Simulation summary

PET-OMat-S (machine-learned potential) run on Ga3C (R-3m) (remark: without LO-TO splitting) finished: maximum zone-center phonon frequency (no LO-TO splitting) = 361 cm-1